Simulation summary

Compound  System  Theory  Remark  Reaction energy of the ligand's uptake [eV]
CuCl(110)  reaction Cu(PMe3)* + PMe3(g) → Cu(PMe3)2* at a top Cu atom (originally bonded to 3 Cl), 1.60 nm² cell  r2SCAN+rVV10  not checked against measurements; a state may be metastable; the whole slab distorted, so it may not be the real surface  -1.08
amorphous form of ZrF4  reaction Zr* + F* + CH3OH(g) → Zr(OCH3)* + HF(g) at a top Zr atom (originally bonded to 6 F), surface unit cell of 1.39 nm²  ωB97M-V//r2SCAN+rVV10  not checked against measurements; one site of one small amorphous model  0.02
bare bixbyite In2O3(111)  reaction In* + CH3SH(g) → In(SCH3)* + H* (on O) at a top In atom (originally bonded to 5 O), 1.78 nm² cell  r2SCAN+rVV10  not checked against measurements; a state may be metastable  -1.55
(10-14) facet of MnCl2  reaction Mn* + Cl* + H(Me2amd)(g) → Mn(Me2amd)* + HCl(g) (Me2amd = N,N'-dimethylacetamidinate) at a top Mn atom (originally bonded to 5 Cl), surface unit cell of 1.58 nm²  ωB97M-V//r2SCAN+rVV10  not checked against measurements  0.42
ScF3(100) at its sixfold site  reaction Sc(HCOO)* + F* + HCOOH(g) → Sc(HCOO)2* + HF(g) at a top Sc atom (originally bonded to 6 F), 1.62 nm² cell  HSE06-D3(BJ)//r2SCAN+rVV10  not checked against measurements  -0.07
GaF3(01-12) plus one GaF3 unit  reaction Ga(C2H5)2* + F* + Zn(C2H5)2(g) → Ga(C2H5)3* + ZnF(C2H5)(g) at the added Ga atom (originally bonded to 6 F), surface unit cell of 2.01 nm²  rev-vdW-DF2//r2SCAN+rVV10  not checked against measurements; a state may be metastable  0.39
α-AlF3(01-12) at its sixfold site  reaction Al(OH)2* + F* + H2O(g) → Al(OH)3* + HF(g) at a top Al atom (originally bonded to 6 F), 1.92 nm² cell  RPBE//r2SCAN+rVV10  not checked against measurements; a state may be metastable  0.37
F-terminated m-HfO2(-111) (18.3 F nm⁻²)  reaction Hf(PEt3)* + PEt3(g) → Hf(PEt3)2* at a top Hf atom (originally bonded to 6 F; already out on the surface, 6.3 Å from its lattice site), surface: rebuilt, cell area: 1.31 nm²  rev-vdW-DF2//r2SCAN+rVV10  not checked against measurements; crowded by its periodic images; the surface has many rebuilt forms, and lower ones may exist; the surface is metastable, as it has a lower form  -1.42
(001) facet of SnF4  reaction Sn(CH3CN)* + CH3CN(g) → Sn(CH3CN)2* at a top Sn atom (originally bonded to 6 F), surface unit cell of 1.65 nm²  ωB97M-V//r2SCAN+rVV10  not checked against measurements; a state may be metastable  -0.66
GaN(0001), with three F for every four top Ga atoms  reaction Ga(hfac)* + F* + Hhfac(g) → Ga(hfac)2* + HF(g) at a top Ga atom (originally bonded to 3 N and 3 F), 1.40 nm² cell  ωB97M-V//r2SCAN+rVV10  not checked against measurements; a state may be metastable; crowded by its periodic images; the polar slab has an unscreened field  2.21
fluorinated rutile SnO2(110) (9.3 F/nm²)  reaction Sn(dmae)* + F* + Hdmae(g) → Sn(dmae)2* + HF(g) (dmae = 2-dimethylaminoethoxide) at a top Sn atom (originally bonded to 5 O and 1 F), surface unit cell of 1.29 nm²  RPBE//r2SCAN+rVV10  not checked against measurements; a ligand is more a radical than an anion; a state may be metastable; its electronic state is in doubt; sensitive to the slab's thickness  3.31
(110) facet of CoF2  reaction Co(CH3)* + F* + Al(CH3)3(g) → Co(CH3)2* + AlF(CH3)2(g) at a top Co atom (originally bonded to 5 F), surface unit cell of 1.25 nm²  r2SCAN+rVV10  not checked against measurements  0.68
(111) facet of CdF2  reaction Cd* + F* + Ga(NMe2)3(g) → Cd(NMe2)* + GaF(NMe2)2(g) at a top Cd atom (originally bonded to 7 F), surface unit cell of 1.50 nm²  r2SCAN+rVV10  not checked against measurements; a state may be metastable  0.25
BaF2(111)  reaction Ba(OCH3)* + F* + Si(CH3)3(OCH3)(g) → Ba(OCH3)2* + SiF(CH3)3(g) at a top Ba atom (originally bonded to 7 F), 1.48 nm² cell  r2SCAN+rVV10  not checked against measurements  0.33
a-SiO2 with free OH at 1.4 per nm²  reaction Si(CH3COO)2* + CH3COOH(g) → Si(CH3COO)3* + H* (on O) at a top Si atom (originally bonded to 4 O), surface unit cell of 1.45 nm²  r2SCAN+rVV10  not checked against measurements; a state may be metastable; another Si also takes a fifth neighbour, which the equation doesn't show; one patch of a glass that a learned potential made; the site is in a strained three-membered ring; the surface is metastable, as it has a lower form  -0.90
(111) facet of CaF2  reaction Ca* + F* + SiI4(g) → CaI* + SiFI3(g) at a top Ca atom (originally bonded to 7 F), surface unit cell of 1.52 nm²  HSE06-D3(BJ)//r2SCAN+rVV10  not checked against measurements  -0.84
fivefold-coordinated site on FeF3(01-12)  reaction Fe* + F* + SiCl4(g) → FeCl* + SiFCl3(g) at a top Fe atom (originally bonded to 5 F), surface unit cell of 1.33 nm²  r2SCAN+rVV10  not checked against measurements; a state may be metastable  -0.64
(100) facet of LiF  reaction Li* + en(g) → Li(en)* (en = ethylenediamine) at a top Li atom (originally bonded to 5 F), surface unit cell of 1.18 nm²  RPBE//r2SCAN+rVV10  not checked against measurements  0.00
clean (111) surface of bixbyite Sc2O3  reaction Sc(hfac)* + Hhfac(g) → Sc(hfac)2* + H* (on O) at a top Sc atom (originally bonded to 5 O), surface unit cell of 1.67 nm²  HSE06-D3(BJ)//r2SCAN+rVV10  not checked against measurements; a state may be metastable  -1.99
(110) facet of ZnF2  reaction Zn* + CH3CN(g) → Zn(CH3CN)* at a top Zn atom (originally bonded to 5 F), surface unit cell of 1.65 nm²  HSE06-D3(BJ)//r2SCAN+rVV10  not checked against measurements  -1.20
fluorinated α-Al2O3(0001), with 10.2 F per nm²  reaction Al* + F* + SiCl4(g) → AlCl* + SiFCl3(g) at a top Al atom (originally bonded to 3 F and 3 O), in a rebuilt form of the surface, 1.37 nm² cell  rev-vdW-DF2//r2SCAN+rVV10  not checked against measurements; the surface has many rebuilt forms, and lower ones may exist  -0.45
(-111) facet of HfF4  reaction HfCl* + F* + HCl(g) → HfCl2* + HF(g) at a top Hf atom (originally bonded to 6 F), surface unit cell of 1.78 nm²  HSE06-D3(BJ)//r2SCAN+rVV10  not checked against measurements  0.11
pristine (101) facet of anatase TiO2  reaction Ti(CF3COO)2* + CF3COOH(g) → Ti(CF3COO)3* + H* (on O) at a top Ti atom (originally bonded to 5 O), surface unit cell of 1.55 nm²  RPBE//r2SCAN+rVV10  not checked against measurements; a state may be metastable  0.35
HfF4(-111)  reaction Hf* + F* + Si(CH3)3(OCH3)(g) → Hf(OCH3)* + SiF(CH3)3(g) at a top Hf atom (originally bonded to 6 F), 1.78 nm² cell  ωB97M-V//r2SCAN+rVV10  not checked against measurements  -0.47